First-principles data

adsorbate-free Rh(111), surface Rh atom (bonded to H and 9 Rh; level with the adsorbate-free surface's top heavy atom; one of 3 alike) beside the adsorbed product of the step H2O → OH* + H* (H2O dissociates at a bond to H), surface coverage 1.01 nm⁻² by RPBE ΔSCF on r2SCAN+rVV10 geometries (remark: the product may have lower forms) => Rh 3d5/2 binding energy (referenced to the Fermi level, calibrated to one measured line) 306.81 eV, XPS chemical shift of Rh 3d5/2 from the substrate component -0.41 eV